Simulation summary

## WTaS4, freestanding sheet
WC results
density of states N(E) averaged over approximately E_F ± 0.4 eV: 0.411 states/eV per atom

## trigonal Ga2InAsSb2 (space group P3m1), selenium-for-arsenic substitution, 1 in 4
DFT (LDA) results
density of states N(E) averaged over approximately E_F ± 0.4 eV: 0.137 states/eV per atom

## rock salt mercury(II) telluride (space group Fm-3m)
DFT (LDA) results
density of states N(E) averaged over approximately E_F ± 0.4 eV: 0.512 states/eV per atom

## tetragonal Cu2As (space group P4/nmm), neutral native copper interstitial, 24-atom cell
DFT-PBEsol results
density of states N(E) averaged over approximately E_F ± 0.4 eV: 0.305 states/eV per atom

## TiNiAl4 (space group Amm2)
TPSS results
density of states N(E) averaged over approximately E_F ± 0.4 eV: 0.492 states/eV per atom

## monoclinic PtPdTe2 (space group Pm), aluminum-for-platinum substitution (site 2 of 3), 12.5% Al
DFT-PBEsol results
density of states N(E) averaged over approximately E_F ± 0.4 eV: 0.263 states/eV per atom

## TaNbCN (space group Pmm2), neutral C vacancy (next to 2 Nb and 4 Ta), 32-atom cell
DFT (r2SCAN) results
density of states N(E) averaged over approximately E_F ± 0.4 eV: 0.444 states/eV per atom

## rhombohedral Ir6CrMnSi8 (space group R3)
DFT (r2SCAN) results
density of states N(E) averaged over approximately E_F ± 0.4 eV: 0.387 states/eV per atom
spin polarization P close to the Fermi level: -18.14 %
highest spin magnetic moment among all atomic sites: 2.205 μB